Simulation summary

Ba6S5Te (C2/m, no. 12)
functional: r2SCAN+rVV10
heat of formation: -2.41 eV atom⁻¹

T′-La2CuO4 (I4/mmm, no. 139), +2% (001) biaxial strain, out-of-plane dimension fixed
functional: PBEsol+DMFT
remark: doubtful: the run may have ended in a false, metastable or unconverged electronic or spin state
maximum PM-phase persistent d-shell moment: 0.085 μ_B
largest instantaneous d-shell magnetic moment: 0.646 μ_B
quasi-particle mass in units of the bare band mass: 1.149

Ba2La2AgAuSe2Te4 (Amm2), on the lattice of Ba2Y2AgAuSe2Te4
functional: PBEsol
mean distance to the closest neighbouring atom: 2.818 angstrom
⟨dNN⟩ (La site, 10-fold coordination): 3.254 angstrom

Al4NAsSb2 (R3m, no. 160)
functional: PBEsol
calculated band gap Eg: 0.00 eV

MoWS2Se2 (Cm, no. 8)
functional: rev-vdW-DF2
remark: doubtful: it includes the strain energy of another functional's geometry
energy of mixing ΔE_mix (reference states: MoSSe and WSSe, both in space group Cm): -5.852 meV/atom

RbO2Cl (Cmcm), +1% biaxial strain in the (001) plane
functional: PBEsol
remark: without LO-TO splitting
highest optical phonon frequency at Γ: 823 cm^-1

Na2SiSeO6 (R3, no. 146)
functional: PBEsol
lowest zone-centre optic mode frequency (negative when imaginary): 196.9 cm^-1
mean electronic dielectric constant ε∞: 3.311
mean long-wavelength refractive index: 1.819
Δn (ne − no): -0.249

CuAgHgSnS4 (I-4, no. 82)
functional: GAM
heat of formation: -0.19 eV atom⁻¹

ScTiSnN (P-6m2)
functional: r²SCAN
average volume per atom: 15.5 A^3/atom

2H-WTe2 (P63/mmc), +1.6% uniaxial strain along [0001]
functional: LMBJ
calculated band gap Eg: 1.01 eV
measured: WTe2 (1T', 6-layer polytype): band gap = 0.06 eV (quantum spin Hall monolayer on bilayer graphene/6H-SiC, scanning tunneling spectroscopy)

tetragonal FeSi2, -0.8% isotropic strain within the (001) plane
functional: HISS
remark: without LO-TO splitting
highest optical phonon frequency at Γ: 603 cm^-1

Li2LuAlO4 (I-42m, no. 121)
functional: TASK
electron band mass: 0.49 m0